Calculated properties

compound, symmetry, method, formation energy from the elements [eV per atom]
CaMgSi, F-43m, RPA@r2SCAN, -0.38